DFT results

Task: estimate the DFT (r2SCAN) result for Ni2Ti2Sc (P4/mbm, no. 127).
Answer: resistivity × MFP, worst axis 19.0 ×10⁻¹⁶ Ω m² and transport spin polarization -3 %

Task: estimate the DFT (r2SCAN) result for ordered Mg0.5Zn0.5Pd3 (P4/mmm, no. 123).
Answer: heat of formation -0.39 eV/atom